Calculated properties

r²SCAN+rVV10 run on amorphous HfO₂ surface bearing 6.7 OH groups per nm², reaction OH* + pyrrole → NC4H4* + H2O, 1.19 nm² cell (remark: this method missed its lab check on barriers; an approximate top, which may be no true saddle; one patch of a glass that a learned potential made) finished: activation energy from the adsorbed state = 0.55 eV, apparent activation energy relative to the separated reactants = -0.34 eV
r²SCAN+rVV10 run on Si0.5Ge0.5(100)-(2×1), with one F on each dimer atom, etch step F2(g) → F (on a further Si and a further Ge) + F (on its neighbour Ge), with the surface's Si-Ge parted (the first reaction of F2 near the Ge-Ge back bond of (*Ge)2(*SiF)GeF), 1.22 nm² cell (remark: this method missed its lab check on barriers; another bond may react more easily; one random arrangement of the alloy) finished: activation barrier relative to the adsorbed state = 0.05 eV, E_TS relative to the separated reactants = -0.22 eV, E_a,rev = 4.84 eV, overall activation energy, taken as the largest climb from any state to a later one = 0.05 eV